{"formula": "a Ga vacancy near the interface of SiO2 on GaN(1-100)", "case": "3.4 Å into the GaN from interface 2, at a site bonded to 4 N", "xc": "HISS", "remark": "one site in one model; a metastable level in HSE06; a broken-symmetry spin state; the same calculation in HSE06 missed its lab check", "ε(+1/0) − E_VBM, GaN [eV]": 1.45}